DFT results

Compound, Case, Theory, Remark, Stable charge with the Fermi level at the VBM of bixbyite In2O3 [e], Stable charge with the Fermi level at the CBM of bixbyite In2O3 [e]
O vacancy with added NH near the interface of amorphous Al2O3 on bixbyite In2O3(001), 0.1 angstroms inside the Al₂O₃ (amorphous) from interface 1, HSE06, one site in one model; shallow levels aren't counted, 2, 0.00